At the r2SCAN shifted to the HSE06 gap level, RbPrBeF₆ (P2₁/m) (remark: 4f levels left out) shows a direct absorption onset at α = 1 μm⁻¹ of 9.72 eV, a computed E_onset − Eg of 0.18 eV, a direct absorption onset at α = 10 μm⁻¹ of 10.18 eV, an α at 589 nm (direct transitions only) of 0.00 per μm and a limiting efficiency of a 0.5-micrometre-thick solar cell based on the direct absorption spectrum of 0.0 %.
At the r2SCAN+U shifted to the HSE06 gap level, BiMoF₆ (R3̄) shows a direct absorption onset at α = 1 μm⁻¹ of 3.86 eV, a computed E_onset − Eg of 0.33 eV, a direct absorption onset at α = 10 μm⁻¹ of 5.89 eV, an α at 589 nm (direct transitions only) of 0.00 per μm and a limiting efficiency of a 0.5-micrometre-thick solar cell based on the direct absorption spectrum of 0.2 %.
At the r2SCAN+rVV10 shifted to the HSE06 gap level, C₁₃H₁₅N₅O₂S (P1̄) shows a direct absorption onset at α = 1 μm⁻¹ of 3.89 eV, a computed E_onset − Eg of 0.00 eV, a direct absorption onset at α = 10 μm⁻¹ of 4.17 eV, an α at 589 nm (direct transitions only) of 0.00 per μm and a limiting efficiency of a 0.5-micrometre-thick solar cell based on the direct absorption spectrum of 0.1 %.
At the r2SCAN shifted to the HSE06 gap level, Ra₃MgTa₂O₉ (P3̄m1) shows a direct absorption onset at α = 1 μm⁻¹ of 5.13 eV, a computed E_onset − Eg of 0.18 eV, a direct absorption onset at α = 10 μm⁻¹ of 5.42 eV, an α at 589 nm (direct transitions only) of 0.00 per μm and a limiting efficiency of a 0.5-micrometre-thick solar cell based on the direct absorption spectrum of 0.0 %.
At the r2SCAN+rVV10 shifted to the HSE06 gap level, C30H34O2 (P-1) shows a direct absorption onset at α = 1 μm⁻¹ of 4.07 eV, a computed E_onset − Eg of 0.06 eV, a direct absorption onset at α = 10 μm⁻¹ of 4.10 eV, an α at 589 nm (direct transitions only) of 0.00 per μm and a limiting efficiency of a 0.5-micrometre-thick solar cell based on the direct absorption spectrum of 0.0 %.
According to r2SCAN shifted to the HSE06 gap, defect chalcopyrite zinc thiogallate (I4̄) has a direct absorption onset at α = 1 μm⁻¹ of 3.57 eV, a computed E_onset − Eg of 0.02 eV, a direct absorption onset at α = 10 μm⁻¹ of 4.34 eV, an α at 589 nm (direct transitions only) of 0.00 per μm and a limiting efficiency of a 0.5-micrometre-thick solar cell based on the direct absorption spectrum of 1.0 %.
At the r2SCAN+rVV10 shifted to the HSE06 gap level, C₁₈H₁₇ClO₂S (P1̄) shows a direct absorption onset at α = 1 μm⁻¹ of 4.09 eV, a computed E_onset − Eg of 0.03 eV, a direct absorption onset at α = 10 μm⁻¹ of 4.36 eV, an α at 589 nm (direct transitions only) of 0.00 per μm and a limiting efficiency of a 0.5-micrometre-thick solar cell based on the direct absorption spectrum of 0.0 %.
According to r2SCAN shifted to the HSE06 gap, RbTlGa₂F₈ (I4̄) has a direct absorption onset at α = 1 μm⁻¹ of 6.32 eV, a computed E_onset − Eg of 0.10 eV, a direct absorption onset at α = 10 μm⁻¹ of 6.33 eV, an α at 589 nm (direct transitions only) of 0.00 per μm and a limiting efficiency of a 0.5-micrometre-thick solar cell based on the direct absorption spectrum of 0.0 %.
At the r2SCAN+rVV10 shifted to the HSE06 gap level, RbNaPoCl6 (P312) shows a direct absorption onset at α = 1 μm⁻¹ of 4.60 eV, a computed E_onset − Eg of 0.01 eV, a direct absorption onset at α = 10 μm⁻¹ of 4.67 eV, an α at 589 nm (direct transitions only) of 0.00 per μm and a limiting efficiency of a 0.5-micrometre-thick solar cell based on the direct absorption spectrum of 0.0 %.
At the r2SCAN shifted to the HSE06 gap level, BaAgZrF7 (Pnma) shows a direct absorption onset at α = 1 μm⁻¹ of 6.13 eV, a computed E_onset − Eg of 0.53 eV, a direct absorption onset at α = 10 μm⁻¹ of 8.04 eV, an α at 589 nm (direct transitions only) of 0.00 per μm and a limiting efficiency of a 0.5-micrometre-thick solar cell based on the direct absorption spectrum of 0.0 %.
At the r2SCAN+rVV10 shifted to the HSE06 gap level, Cs₃HoY₂S₆ (C2/m) (remark: 4f levels left out) shows a direct absorption onset at α = 1 μm⁻¹ of 3.64 eV, a computed E_onset − Eg of 0.60 eV, a direct absorption onset at α = 10 μm⁻¹ of 3.80 eV, an α at 589 nm (direct transitions only) of 0.00 per μm and a limiting efficiency of a 0.5-micrometre-thick solar cell based on the direct absorption spectrum of 0.6 %.
According to r2SCAN+rVV10 shifted to the HSE06 gap, CaV2O2F8 (C2/m) has a direct absorption onset at α = 1 μm⁻¹ of 5.38 eV, a computed E_onset − Eg of 0.13 eV, a direct absorption onset at α = 10 μm⁻¹ of 6.26 eV, an α at 589 nm (direct transitions only) of 0.00 per μm and a limiting efficiency of a 0.5-micrometre-thick solar cell based on the direct absorption spectrum of 0.0 %.
According to r2SCAN shifted to the HSE06 gap, KLi₂TlF₆ (R3) has a direct absorption onset at α = 1 μm⁻¹ of 5.26 eV, a computed E_onset − Eg of 0.34 eV, a direct absorption onset at α = 10 μm⁻¹ of 5.67 eV, an α at 589 nm (direct transitions only) of 0.00 per μm and a limiting efficiency of a 0.5-micrometre-thick solar cell based on the direct absorption spectrum of 0.0 %.
According to r2SCAN+U shifted to the HSE06 gap, vanadium(III) metaphosphate (P2₁2₁2₁) has a direct absorption onset at α = 1 μm⁻¹ of 3.56 eV, a computed E_onset − Eg of 0.08 eV, a direct absorption onset at α = 10 μm⁻¹ of 5.57 eV, an α at 589 nm (direct transitions only) of 0.00 per μm and a limiting efficiency of a 0.5-micrometre-thick solar cell based on the direct absorption spectrum of 0.8 %.
According to r2SCAN shifted to the HSE06 gap, ZnSbF₅ (P2₁/c) has a direct absorption onset at α = 1 μm⁻¹ of 5.86 eV, a computed E_onset − Eg of 0.64 eV, a direct absorption onset at α = 10 μm⁻¹ of 6.09 eV, an α at 589 nm (direct transitions only) of 0.00 per μm and a limiting efficiency of a 0.5-micrometre-thick solar cell based on the direct absorption spectrum of 0.0 %.
At the r2SCAN+U shifted to the HSE06 gap level, Sr₃CoNb₂O₉ (C2/m) shows a direct absorption onset at α = 1 μm⁻¹ of 3.41 eV, a computed E_onset − Eg of 0.40 eV, a direct absorption onset at α = 10 μm⁻¹ of 3.82 eV, an α at 589 nm (direct transitions only) of 0.00 per μm and a limiting efficiency of a 0.5-micrometre-thick solar cell based on the direct absorption spectrum of 1.6 %.
At the r2SCAN+rVV10 shifted to the HSE06 gap level, C2H4N6O (Pnn2) shows a direct absorption onset at α = 1 μm⁻¹ of 5.43 eV, a computed E_onset − Eg of 0.49 eV, a direct absorption onset at α = 10 μm⁻¹ of 5.48 eV, an α at 589 nm (direct transitions only) of 0.00 per μm and a limiting efficiency of a 0.5-micrometre-thick solar cell based on the direct absorption spectrum of 0.0 %.
According to r2SCAN+rVV10 shifted to the HSE06 gap, TlPbYCl6 (P-31c) has a direct absorption onset at α = 1 μm⁻¹ of 5.02 eV, a computed E_onset − Eg of 0.04 eV, a direct absorption onset at α = 10 μm⁻¹ of 5.42 eV, an α at 589 nm (direct transitions only) of 0.00 per μm and a limiting efficiency of a 0.5-micrometre-thick solar cell based on the direct absorption spectrum of 0.0 %.
According to r2SCAN+rVV10 shifted to the HSE06 gap, C₈H₂₀S₂Si₂ (P1̄) has a direct absorption onset at α = 1 μm⁻¹ of 5.46 eV, a computed E_onset − Eg of 0.12 eV, a direct absorption onset at α = 10 μm⁻¹ of 7.12 eV, an α at 589 nm (direct transitions only) of 0.00 per μm and a limiting efficiency of a 0.5-micrometre-thick solar cell based on the direct absorption spectrum of 0.0 %.
At the r2SCAN shifted to the HSE06 gap level, Sn₃PS₄F₃ (R3) shows a direct absorption onset at α = 1 μm⁻¹ of 3.42 eV, a computed E_onset − Eg of 0.25 eV, a direct absorption onset at α = 10 μm⁻¹ of 4.00 eV, an α at 589 nm (direct transitions only) of 0.00 per μm and a limiting efficiency of a 0.5-micrometre-thick solar cell based on the direct absorption spectrum of 1.4 %.
According to r2SCAN shifted to the HSE06 gap, K₄BiNp₃O₁₂ (C2/m) has a direct absorption onset at α = 1 μm⁻¹ of 2.86 eV, a computed E_onset − Eg of 0.05 eV, a direct absorption onset at α = 10 μm⁻¹ of 3.15 eV, an α at 589 nm (direct transitions only) of 0.00 per μm and a limiting efficiency of a 0.5-micrometre-thick solar cell based on the direct absorption spectrum of 6.1 %.
At the r2SCAN+rVV10 shifted to the HSE06 gap level, C₂HAgN₄O₂ (P2₁/c) shows a direct absorption onset at α = 1 μm⁻¹ of 2.91 eV, a computed E_onset − Eg of 0.11 eV, a direct absorption onset at α = 10 μm⁻¹ of 3.02 eV, an α at 589 nm (direct transitions only) of 0.00 per μm and a limiting efficiency of a 0.5-micrometre-thick solar cell based on the direct absorption spectrum of 5.4 %.
According to r2SCAN+U+rVV10 shifted to the HSE06 gap, MnScCl5 (C2/c) has a direct absorption onset at α = 1 μm⁻¹ of 4.69 eV, a computed E_onset − Eg of 0.04 eV, a direct absorption onset at α = 10 μm⁻¹ of 4.86 eV, an α at 589 nm (direct transitions only) of 0.00 per μm and a limiting efficiency of a 0.5-micrometre-thick solar cell based on the direct absorption spectrum of 0.0 %.
At the r2SCAN+U shifted to the HSE06 gap level, Li₄TiF₇ (Imm2) shows a direct absorption onset at α = 1 μm⁻¹ of 7.85 eV, a computed E_onset − Eg of 4.52 eV, a direct absorption onset at α = 10 μm⁻¹ of 8.13 eV, an α at 589 nm (direct transitions only) of 0.00 per μm and a limiting efficiency of a 0.5-micrometre-thick solar cell based on the direct absorption spectrum of 0.1 %.
According to r2SCAN shifted to the HSE06 gap, Dy2OS2 (P21/c) (remark: 4f levels left out) has a direct absorption onset at α = 1 μm⁻¹ of 3.67 eV, a computed E_onset − Eg of 0.13 eV, a direct absorption onset at α = 10 μm⁻¹ of 4.10 eV, an α at 589 nm (direct transitions only) of 0.00 per μm and a limiting efficiency of a 0.5-micrometre-thick solar cell based on the direct absorption spectrum of 0.6 %.
At the r2SCAN+U shifted to the HSE06 gap level, ZnFe₂(PO₄)₂ (C2/c) shows a direct absorption onset at α = 1 μm⁻¹ of 3.96 eV, a computed E_onset − Eg of 0.69 eV, a direct absorption onset at α = 10 μm⁻¹ of 6.06 eV, an α at 589 nm (direct transitions only) of 0.00 per μm and a limiting efficiency of a 0.5-micrometre-thick solar cell based on the direct absorption spectrum of 0.2 %.
According to r2SCAN+rVV10 shifted to the HSE06 gap, Al₂SeSCl₂ (Cm) has a direct absorption onset at α = 1 μm⁻¹ of 4.81 eV, a computed E_onset − Eg of 0.28 eV, a direct absorption onset at α = 10 μm⁻¹ of 5.68 eV, an α at 589 nm (direct transitions only) of 0.00 per μm and a limiting efficiency of a 0.5-micrometre-thick solar cell based on the direct absorption spectrum of 0.0 %.